| formula | symmetry | functional | result |
|---|---|---|---|
| MnAu6In | C2/m | r2SCAN meta-GGA | partial DOS of Mn 3d states at E_F per eV and Mn atom 0.30; partial DOS of Au 5d states at E_F per eV and Au atom 0.082; partial DOS of In 5s states at E_F per eV and In atom 0.15; partial DOS of In 5p states at E_F per eV and In atom 0.43 |
| Mg₆Sn₂N | Fm3̄m | r2SCAN meta-GGA | volume-specific absorption cross-section σ_abs/V of a small sphere in H₂O (400–700 nm) 9.8 μm²/μm³; volume-specific absorption cross-section σ_abs/V of a small sphere in H₂O (700–1350 nm) 3.7 μm²/μm³ |
| NbW₂Mo | Immm | r2SCAN meta-GGA | principal component of the electric field gradient at the niobium site -1.83 ×10²¹ V/m²; electric field gradient asymmetry η at the niobium nucleus 0.69; abs(C_Q) for Nb 14.1 MHz; highest-frequency Nb NQR line 2.26 MHz; principal component of the electric field gradient at the tungsten site -6.45 ×10²¹ V/m²; electric field gradient asymmetry η at the tungsten nucleus 0.71 |
| MoO3-II | P21/m | r2SCAN+rVV10 | average Bader charge of Mo 2.81 e; average Bader charge of O -0.94 e |
| Y₅PtGa₂ | Pbam | r2SCAN meta-GGA | DOS at E_F 0.64 per eV per atom |
| Mg2IrSi2 | C2/m | r2SCAN meta-GGA | DOS at E_F 0.26 per eV per atom |
| Mn(NH₃)₂F₂ | C2/m | r2SCAN+U+rVV10 | electron band mass 0.52 m0 |
| SrSnGe | P63/mmc | r2SCAN meta-GGA | R at λ = 450 nm 50 %; R at λ = 550 nm 46 %; R at λ = 633 nm 47 %; R at λ = 650 nm 46 % |
| GaSnSe | R3̄m | r2SCAN+rVV10 | average Bader charge of Ga 0.76 e; average Bader charge of Sn -0.03 e; average Bader charge of Se -0.73 e |
| BaCdBe2Cl8 | R-3 | r2SCAN meta-GGA | cell volume per atom 23 Å³/atom |
| Ti₂Ta₂Mo | C2/m | r2SCAN meta-GGA | unscreened intraband plasma energy 4.79 eV; lowest of the three principal unscreened plasma energies 3.93 eV; lowest-energy plasmon 14.35 eV; −ε_1/ε_2 at 633 nm 0.14; α_s (opaque sample) 38 %; luminous transmittance T_lum for a 10 nm thin film 24 % |
| AgCoF₄ | P1̄ | HSE06 hybrid DFT | calculated minimum direct band gap 2.01 eV |